{"compound": "GeAs2Se4", "space_group": "R-3m", "method": "vdW-DF-cx", "magnetization M [Bohr magnetons per atom]": 0.00}